## bare monoclinic HfO2(-111), ordered monolayer of the alcohol C18H38O (R-OH → RO* + H*, R = octadecyl, H* on a surface anion), 2.29 molecules per nm², 1 per cell
rev-vdW-DF2 results
remark: this kind of calculation missed its lab check
monolayer thickness (from the uncoated surface's top atom to the molecules', not counting H): 10.7 Å

## adsorbate-free Ru(0001) surface, ordered monolayer of the carboxylic acid C3H6O2 (R-COOH → RCOO* + ½ H2, R = ethyl), molecules packed at 5.29 per nm², 1 to a cell
rev-vdW-DF2 results
remark: this kind of calculation missed its lab check
monolayer thickness (from the uncoated surface's top atom to the molecules', not counting H): 4.3 Å

## α-SiO2(0001) (quartz) bearing 9.7 geminal Si-OH groups per nm², ordered monolayer of the aminosilane C6H17NSi (O-H* + R-SiMe2(NMe2) → O-SiMe2R* + HNMe2, R = ethyl), molecules packed at 2.44 per nm², 2 to a cell
rev-vdW-DF2 results
remark: this kind of calculation missed its lab check
monolayer thickness (from the uncoated surface's top atom to the molecules', not counting H): 3.7 Å

## clean Cu2O(111) surface, ordered monolayer of the amine C10H6F17N (R-NH2 → RNH2*, R = 1H,1H,2H,2H-perfluorodecyl), molecules packed at 3.23 per nm², 1 to a cell
rev-vdW-DF2 results
remark: this kind of calculation missed its lab check; a non-stoichiometric surface may be more stable; includes a rearrangement of the surface
monolayer thickness (from the uncoated surface's top atom to the molecules', not counting H): 12.2 Å

## bare Ta(110), ordered monolayer of the phosphonic acid C10H6F17O3P (R-PO(OH)2 → RPO3H* + ½ H2, R = 1H,1H,2H,2H-perfluorodecyl), 3.72 molecules per nm², 2 per cell
rev-vdW-DF2 results
remark: this kind of calculation missed its lab check
monolayer thickness (from the uncoated surface's top atom to the molecules', not counting H): 16.0 Å

## bare (0001)-oriented α-Al2O3 substrate, ordered monolayer of the thiol C11H25NS (R-SH → RS* + H*, R = 11-aminoundecyl, H* on a surface anion), molecules packed at 3.41 per nm², 2 to a cell
rev-vdW-DF2 results
remark: this kind of calculation missed its lab check
monolayer thickness (from the uncoated surface's top atom to the molecules', not counting H): 11.6 Å

## bare m-WO3(001) surface, ordered monolayer of the alcohol C18H38O (R-OH → RO* + H*, R = octadecyl, H* on a surface anion), molecules packed at 1.84 per nm², 1 to a cell
rev-vdW-DF2 results
remark: this kind of calculation missed its lab check; protons moved, so the layer isn't quite the equation's product
monolayer thickness (from the uncoated surface's top atom to the molecules', not counting H): 7.9 Å

## clean TiN(100) surface, ordered monolayer of the carboxylic acid C7H6O2 (R-COOH → RCOO* + ½ H2, R = phenyl), molecules packed at 3.74 per nm², 1 to a cell
rev-vdW-DF2 results
remark: this kind of calculation missed its lab check
monolayer thickness (from the uncoated surface's top atom to the molecules', not counting H): 6.9 Å

## adsorbate-free Cu(100) surface, ordered monolayer of the thiol C11H24S (R-SH → RS* + ½ H2, R = undecyl), molecules packed at 4.51 per nm², 2 to a cell
rev-vdW-DF2 results
remark: this kind of calculation missed its lab check; without the metal adatoms that real thiolates bind
monolayer thickness (from the uncoated surface's top atom to the molecules', not counting H): 13.5 Å

## adsorbate-free Ag(111) surface, ordered monolayer of the phosphonic acid C8H19O3P (R-PO(OH)2 → RPO3H* + ½ H2, R = octyl), molecules packed at 3.97 per nm², 2 to a cell
rev-vdW-DF2 results
remark: this kind of calculation missed its lab check
monolayer thickness (from the uncoated surface's top atom to the molecules', not counting H): 10.3 Å

## bare Mo(110), ordered monolayer of the phosphonic acid C10H6F17O3P (R-PO(OH)2 → RPO3* + H2, R = 1H,1H,2H,2H-perfluorodecyl), 2.86 molecules per nm², 1 per cell
rev-vdW-DF2 results
remark: this kind of calculation missed its lab check
monolayer thickness (from the uncoated surface's top atom to the molecules', not counting H): 12.8 Å

## β-Si3N4(0001) surface with 6.0 OH/nm² and 6.0 NH/nm², ordered monolayer of the silanetriol C18H40O3Si (O-H* + R-Si(OH)3 → O-Si(OH)2R* + H2O, R = octadecyl), molecules packed at 2 per nm², 1 to a cell
rev-vdW-DF2 results
remark: this kind of calculation missed its lab check; the silanes aren't cross-linked
monolayer thickness (from the uncoated surface's top atom to the molecules', not counting H): 10.2 Å

## H-terminated Si(100)-(2×1) (one H per dimer atom), ordered monolayer of the alkene C4H8 (Si-H* + R-CH=CH2 → Si-CH2CH2R*, R = ethyl), molecules packed at 3.38 per nm², 2 to a cell
rev-vdW-DF2 results
remark: this kind of calculation missed its lab check
monolayer thickness (from the uncoated surface's top atom to the molecules', not counting H): 3.8 Å

## adsorbate-free Co(0001) surface, ordered monolayer of the sulfonic acid C12H26O3S (R-SO3H → RSO3* + ½ H2, R = dodecyl), molecules packed at 3.17 per nm², 1 to a cell
rev-vdW-DF2 results
remark: this kind of calculation missed its lab check
monolayer thickness (from the uncoated surface's top atom to the molecules', not counting H): 12.2 Å

## bare rutile TiO2(110), ordered monolayer of the thiol C12H26S (R-SH → RS* + H*, R = dodecyl, H* on a surface anion), 5.23 molecules per nm², 2 per cell
rev-vdW-DF2 results
remark: this kind of calculation missed its lab check; sensitive to the slab's thickness; not every molecule is bonded to the surface; protons moved, so the layer isn't quite the equation's product
monolayer thickness (from the uncoated surface's top atom to the molecules', not counting H): 15.6 Å

## adsorbate-free W(110) surface, ordered monolayer of the phosphonic acid C12H24F3O3P (R-PO(OH)2 → RPO3H* + ½ H2, R = 12,12,12-trifluorododecyl), molecules packed at 4.72 per nm², 1 to a cell
rev-vdW-DF2 results
remark: this kind of calculation missed its lab check
monolayer thickness (from the uncoated surface's top atom to the molecules', not counting H): 17.2 Å